DFT-LDA predicts that Cs3RbCl4 (Cmmm) (+2% uniaxial strain along [010], other dimensions held) has a theoretical minimum direct energy gap of 4.471 eV.